DFT results

At the SevenNet-0 (machine-learned potential) level, NiAu2Zn3 (P4/mmm) (remark: doubtful: it relaxed to a cell whose proportions differ from the given one's by over 8%) shows a bulk modulus of 121 GPa.
According to PET-OMat-S (machine-learned potential), As1 Bi4 Ga1 In4 (Imm2) has a bulk modulus of 33 GPa.
At the MACE-MPA-0 (machine-learned potential) level, As4 Ga5 P1 (I-4) shows a bulk modulus of 70 GPa.
At the DFT-PBEsol level, Cu2 Ge4 Mo1 V1 (P4mm) shows a bulk modulus of 158 GPa.
At the MACE-MPA-0 (machine-learned potential) level, Ga1 In2 N5 Sc2 (R-3m) shows a bulk modulus of 179 GPa.
At the MACE-MPA-0 (machine-learned potential) level, AgNi2Ga (P4/mmm) shows a bulk modulus of 148 GPa.
At the PET-OMAD-S (machine-learned potential) level, As1 Au1 Ca1 (P-6m2) shows a bulk modulus of 66 GPa.
At the DFT-r2SCAN level, quartz (SiO2) (P3_221) shows a bulk modulus of 39 GPa. Measurements on it find a bulk modulus of 37 GPa (α-quartz).